ZrSnSe$_{3}$Te (space group Cc, monoclinic)
functional: rev-vdW-DF2
remark: doubtful: the cell and its end members may not have kept one structure
E$_{mix}$ (ref. Zr$_{2}$Se$_{3}$Te and Sn$_{2}$Se$_{3}$Te, both Cc): 32.21 meV/atom

ordered RuGe$_{0.5}$Si$_{0.5}$(110) slab (space group Fm$\bar{3}$m, cubic), slab thickness = 8.4 Å
functional: DFT-HSE06
work function Φ: 4.8 eV

Ta$_{7}$Mo (space group R$\bar{3}$m, rhombohedral)
functional: PET-OMat-S (machine-learned potential)
compression modulus: 191 GPa

InCrO$_{3}$ (space group R$\bar{3}$, rhombohedral)
functional: DFT-PBEsol
minimum optical phonon frequency ω$_{min}$ at the Γ point (imaginary modes negative): 136.6 cm⁻¹

Ba$_{3}$Sr$_{3}$Mg$_{3}$Zn$_{2}$HgN$_{3}$ (space group Pmmm, orthorhombic)
functional: DFT-PBEsol
enthalpy of formation: -0.4 eV atom⁻¹

WAlO$_{4}$ (space group C2/m, monoclinic), point defect $\mathrm{Co_{Al}}$, 25% Co-doped
functional: DFT-r2SCAN
remark: doubtful: the moment doesn't fit the electron count, so bands are partly filled on this k-mesh
calculated largest energy gap near the Fermi level: 0.379 eV
calculated HOMO-LUMO energy gap ΔE$_{HL}$: 0.000 eV

In2AlN3 (space group I-4m2), (100) surface, 10.1 Å film
functional: DFT (LDA)
remark: doubtful: it includes the strain energy of another functional's geometry
specific surface energy: 1.8 J m⁻²

Zr$_{3}$SSe$_{3}$Te$_{2}$ (space group P3m1, trigonal), point defect $\mathrm{Nb_{Zr}}$ (site 3 of 3), 1 out of 12
functional: rVV10
density of states N(E) averaged over approximately E$_{F}$ ± 0.4 eV: 0.356 states/eV per atom